CoPt3 (C2/m), +3.6% biaxial strain in the (001) plane / PET-OMat-S (machine-learned potential) / lowest optical phonon at the zone centre (negative if imaginary) 70.30 cm⁻¹
ordered Mg₀.₂₅Hg₀.₇₅S₀.₅Te₀.₅ (Pm), -0.8% biaxial strain in the (001) plane / SevenNet-l3i5 (machine-learned potential) / energy relative to the unstrained cell 0.674 meV/atom / mean in-plane stress, positive in tension -0.435 GPa
BaPdO3 (P63mc), +1.2% uniaxial strain along [11-20] / PBEsol (remark: without LO-TO splitting) / top optical phonon 599 cm⁻¹
Zr₆C₂O (P3̄1m) / MACE-MPA-0 (machine-learned potential) / shear modulus (Hill average) 66.33 GPa / Young's modulus (Hill average) 171.2 GPa / elastic constant C11 260.3 GPa / elastic constant C12 77.42 GPa / elastic constant C13 81.05 GPa / elastic constant C33 228.4 GPa
LuScNb₂O₈ (Cm) / PBEsol / lowest optical phonon at the zone centre (negative if imaginary) 66.51 cm⁻¹ / mean electronic relative permittivity 4.544 / long-wavelength refractive index (mean over directions) 2.132
CrAl5 (P6322) / SCAN+rVV10 / volume 14 Å³ per atom
ScAuCu (Cmcm) / PET-OMat-S (machine-learned potential) / shear modulus (Hill average) 36.77 GPa / Young's modulus (Hill average) 98.88 GPa / Poisson's ratio (Hill average) 0.344 / longitudinal speed of sound in a polycrystal 4.013 km/s / transverse speed of sound in a polycrystal 1.954 km/s / elastic Debye temperature 251.5 K
InN (F4̄3m), -1% uniaxial strain along [110] / HSEsol / calculated band gap 0.4 eV [observed: unstrained InN (zincblende, F-43m): band gap = 0.61 eV (direct)]
B₂PAs (I4̄2d), +1.6% biaxial strain in the (100) plane, other dimensions held / PBEsol / mean distance to the nearest neighbour 2.008 Å / shortest distance from As to its first shell of neighbours 2.088 Å / longest distance from As to its first shell of neighbours 2.089 Å
HfSnS₃Se (Pm) / evGW@r²SCAN / calculated band gap 1.1 eV
ordered Ta₀.₂₅Nb₀.₇₅Mo (Pmm2) / PET-OMAD-S (machine-learned potential) / energy of formation 0.0 eV per atom
ZrNbAl₆ (C2/m) / SevenNet-l3i5 (machine-learned potential) / bulk modulus 116 GPa
ordered Ba₀.₅Ca₀.₅As (P6̄m2) / vdW-DF3-opt1 / volume 31 Å³ per atom
BeZn₃S₃Se (R3m) / AM05 / volume 19 Å³ per atom
CrIrSe (Cmcm) / r²SCAN+rVV10 / volume 18 Å³ per atom
BeZn₅Se₆ (P3m1) / LDA / hole mass (harmonic mean over directions) 0.281 m_e
Ba2HfO4 (I4/mmm), on the lattice of Ba2GeO4 / RS-DDH / calculated smallest direct gap 5.641 eV
tetragonal PtS / PET-OMAD-S (machine-learned potential) / energy of formation -0.5 eV per atom [observed: formation enthalpy = -81.6 kJ/mol (cooperite)]
Sc₂ZrS₄ (Cmmm) / r²SCAN-L / energy of formation -2.0 eV per atom
RbLiCdO₂ (P3m1) / HSE06 / calculated smallest direct gap 2.720 eV
TiSi₂C₃ (P3m1) / r²SCAN / calculated band gap 1.5 eV
1T-HfS₂ / r²SCAN+D3(BJ) (remark: doubtful: two programs disagree under rev-vdW-DF2) / lattice thermal conductivity along the c axis at 300 K 2.974 W/(m K)
Rh4Co (I4/m) / r²SCAN / net moment 0.7 μB per atom
Mg₂Co₃Ga (R3̄m), -1% biaxial strain in the (0001) plane / SevenNet-l3i5 (machine-learned potential) (remark: without LO-TO splitting) / top optical phonon 321 cm⁻¹